Calculated properties

Q: What does r²SCAN ΔSCF on r²SCAN+rVV10 geometries give for an F atom (bonded to Ga of the surface; accepting an H bond from O) of reacted F2 (split into F (on Ga and Zn) and F (on Ga)) on OH-terminated amorphous InGaZnO4 (6.9 OH nm⁻²) (coverage 0.86 per nm²) (remark: not checked against measurements; one small patch, and a learned potential made the glass; the surface is metastable, as it has a lower form; other products may be lower)?
A: The F 1s core-level shift with respect to F bound to another F in gaseous F2 is -7.89 eV, the initial-state component of the F 1s binding-energy shift with respect to F bonded to one other F in the free F2 molecule is -5.34 eV and the ΔBE_final-state(F 1s) relative to F bonded to F in F2(g) is -2.55 eV.